Computed values

optB86b-vdW on r2SCAN geometries predicts that Co migration by the vacancy mechanism in Mo3Si [Pm-3n] (on Mo's site, paired with a vacancy of Mo, rich limits set by the pure elements or spontaneous vacancies, ignoring other compounds) (remark: the same calculation in r2SCAN missed its lab check; an upper bound; diffusion in real samples may be far faster) has an Ea for diffusion, equilibrium cv, Mo-rich of 3.87 eV and an Ea for diffusion, equilibrium cv, Si-rich of 3.47 eV.

optB86b-vdW on r2SCAN geometries predicts that vacancy-mediated Li diffusion in tetragonal IrO2 [P42/mnm, tetragonal] (Ir sublattice, paired with V_Ir, rich limits at the elemental references or the onset of spontaneous vacancy formation, other compounds not considered) (remark: the same calculation in r2SCAN missed its lab check; a structure wasn't relaxed in its final electronic state; diffusion in real samples may be far faster) has an Ea for diffusion, equilibrium cv, Ir-rich of 7.24 eV and an Ea for diffusion, equilibrium cv, O-rich of 4.41 eV.

optB86b-vdW on r2SCAN geometries gives vacancy-mediated Ta diffusion in cubic RhAl [Pm-3m, cubic] (Rh sublattice, paired with V_Rh, rich limits at the elemental references or the onset of spontaneous vacancy formation, other compounds not considered) (remark: the same calculation in r2SCAN missed its lab check; an upper bound; diffusion in real samples may be far faster) an Ea for diffusion, equilibrium cv, Rh-rich of 5.00 eV and an Ea for diffusion, equilibrium cv, Al-rich of 3.27 eV.

r²SCAN gives vacancy-mediated Na diffusion in tetragonal Ti2CN [I41/amd, tetragonal] (ordered alloy, substitutional on the Ti site, paired with a Ti vacancy) (remark: this method missed its lab check; diffusion in real samples may be far faster) an activation energy of diffusion with equilibrium vacancies, referenced to bulk Ti of 9.84 eV.

RPBE on r2SCAN geometries predicts that Sn migration by the vacancy mechanism in V2AlC [P63/mmc] (on Al's site, paired with a vacancy of Al) (remark: the same calculation in r2SCAN missed its lab check; diffusion in real samples may be far faster) has an activation energy of diffusion with equilibrium vacancies, referenced to bulk Al of 3.09 eV.

r²SCAN predicts that vacancy-mediated Ag diffusion in tetragonal Ru2Al3 [I4/mmm, tetragonal] (Al sublattice, paired with V_Al, rich limits at the elemental references or the onset of spontaneous vacancy formation, other compounds not considered) (remark: this method missed its lab check; an upper bound; diffusion in real samples may be far faster) has an Ea for diffusion, equilibrium cv, Ru-rich of 2.90 eV and an Ea for diffusion, equilibrium cv, Al-rich of 4.18 eV.

RPBE on r2SCAN geometries predicts that vacancy-mediated vanadium diffusion in hexagonal TaSi2 [P6222, hexagonal] (Ta sublattice, paired with V_Ta, rich limits at the elemental references or the onset of spontaneous vacancy formation, other compounds not considered) (remark: the same calculation in r2SCAN missed its lab check; an upper bound; diffusion in real samples may be far faster) has an Ea for diffusion, equilibrium cv, Ta-rich of 8.24 eV and an Ea for diffusion, equilibrium cv, Si-rich of 6.91 eV.

RPBE on r2SCAN geometries predicts that vacancy-mediated Pt diffusion in hexagonal TaN [P-6m2, hexagonal] (N sublattice, paired with V_N, rich limits at the elemental references or the onset of spontaneous vacancy formation, other compounds not considered) (remark: the same calculation in r2SCAN missed its lab check; an upper bound; diffusion in real samples may be far faster) has an Ea for diffusion, equilibrium cv, Ta-rich of 5.20 eV and an Ea for diffusion, equilibrium cv, N-rich of 7.09 eV.

PBEsol on r2SCAN geometries predicts that vacancy-mediated Li diffusion in orthorhombic MoN [Pnma, orthorhombic] (substituting for Mo, with an Mo vacancy partner, cell setting b < c < a, rich conditions bounded by the elemental phases or by spontaneous vacancy formation, other compounds neglected) (remark: the same calculation in r2SCAN missed its lab check; the perfect host can distort, which makes this less sure; a structure wasn't relaxed in its final electronic state; diffusion in real samples may be far faster) has an Ea for diffusion, equilibrium cv, Mo-rich of 3.94 eV and an Ea for diffusion, equilibrium cv, N-rich of 2.87 eV.

optB86b-vdW on r2SCAN geometries gives vacancy-mediated Cd diffusion in cubic OsAl [Pm-3m, cubic] (Al sublattice, paired with V_Al, rich limits at the elemental references or the onset of spontaneous vacancy formation, other compounds not considered) (remark: the same calculation in r2SCAN missed its lab check; an upper bound; diffusion in real samples may be far faster) an Ea for diffusion, equilibrium cv, Os-rich of 5.37 eV and an Ea for diffusion, equilibrium cv, Al-rich of 6.11 eV.

optB86b-vdW on r2SCAN geometries predicts that vacancy-mediated Au diffusion in hexagonal Re [P63/mmc, hexagonal] (Re-site substitutional–vacancy pair, vacancy also on the Re site) (remark: the same calculation in r2SCAN missed its lab check on differences between solutes) has a diffusion activation energy at the equilibrium vacancy concentration of 4.92 eV and an activation energy for diffusion with a frozen-in vacancy concentration of 1.59 eV.

RPBE on r2SCAN geometries gives vacancy-mediated Sn diffusion in cubic TiC [Fm-3m, cubic] (C sublattice, paired with V_C, rich limits at the elemental references or the onset of spontaneous vacancy formation, other compounds not considered) (remark: the same calculation in r2SCAN missed its lab check; diffusion in real samples may be far faster) an Ea for diffusion, equilibrium cv, Ti-rich of 2.51 eV and an Ea for diffusion, equilibrium cv, C-rich of 3.01 eV.